Computed values

Sn4PbGeS2Te4 [Cm] | DFT (PBEsol) | formation enthalpy -0.31 eV/atom
Ba2BiNbO6 [C2/m] | optB86b-vdW (remark: doubtful: it includes the strain energy of another functional's geometry) | formation enthalpy -2.68 eV/atom
KVOBr3Cl [P1] | TM (remark: doubtful: it includes the strain energy of another functional's geometry) | formation enthalpy -1.56 eV/atom
BaSrAu2P2 [P-3m1] | HSE06 hybrid DFT | formation enthalpy -0.98 eV/atom
TiZn2Ga [P4/mmm] | DFT-LDA | formation enthalpy -0.39 eV/atom
SrMgTaPt2 [I-4m2] | optB86b-vdW | formation enthalpy -0.57 eV/atom
ZnZrIrNi [F-43m] | r2SCAN meta-GGA | formation enthalpy -0.55 eV/atom
AuGeP2 [I-42d] | DFT (PBEsol) | formation enthalpy -0.01 eV/atom
SrPtZn2 [R3m] | r2SCAN+SOC | formation enthalpy -0.60 eV/atom
Nb2Pd2LiAg [Amm2] | DFT-LDA | formation enthalpy -0.01 eV/atom
ScGaTe3 [Cmc21] | optB88-vdW (remark: doubtful: it includes the strain energy of another functional's geometry) | formation enthalpy -0.81 eV/atom
K2PtP2 [Cmcm] | HSE06 hybrid DFT | formation enthalpy -0.63 eV/atom
Cu2AlBSe4 [I-4] | r2SCAN meta-GGA | formation enthalpy -0.46 eV/atom
AuCuSi [F-43m] | SevenNet-l3i5 (machine-learned potential) | formation enthalpy -0.02 eV/atom
Rb2TeO4 [I4/mmm] | MACE-MPA-0 (machine-learned potential) | formation enthalpy -1.48 eV/atom
AsGaO2S [P4mm] | SevenNet-l3i5+D3(BJ) (machine-learned potential) | formation enthalpy -1.06 eV/atom
CaBiS2Br [C2/m] | DFT (PBEsol) | formation enthalpy -1.30 eV/atom
ZnGa3Al4 [Imm2] | PET-OMAD-S (machine-learned potential) | formation enthalpy 0.05 eV/atom
Hf4TaW3Si4 [I-42m] | PET-OMat-S (machine-learned potential) | formation enthalpy -0.55 eV/atom
CaAg2La [Fm-3m] | PET-OMAD-S (machine-learned potential) | formation enthalpy -0.29 eV/atom
ZrPt4Sn [F-43m] | BEEF-vdW | formation enthalpy -0.50 eV/atom
Ba2Au2In [Immm] | DFT-LDA (remark: doubtful: it includes the strain energy of another functional's geometry) | formation enthalpy -0.63 eV/atom
BeCd2ZnTe4 [R3m] | r2SCAN+D4 (remark: doubtful: it includes the strain energy of another functional's geometry) | formation enthalpy -0.46 eV/atom
SrPb2S3 [P-3m1] | PET-MAD-S 1.6 (machine-learned potential) | formation enthalpy -1.30 eV/atom
PdGaSn [F-43m] | DFT-LDA | formation enthalpy -0.40 eV/atom
Si4SeS5O2 [P1] | r2SCAN meta-GGA | formation enthalpy -1.21 eV/atom
Ti2VAl2 [Amm2] | PET-OMAD-S (machine-learned potential) | formation enthalpy -0.22 eV/atom
In3Li [Pm-3m] | DFT-LDA | formation enthalpy -0.19 eV/atom
SrGa2O4 [P21] | r2SCAN meta-GGA | formation enthalpy -2.45 eV/atom
TaAlW6 [P4/mmm] | DFT (PBEsol) | formation enthalpy 0.05 eV/atom
Zr2BC [Amm2] | r2SCAN+SOC | formation enthalpy -0.55 eV/atom
Ba2SrNBi [P4/mmm] | r2SCAN meta-GGA | formation enthalpy -0.99 eV/atom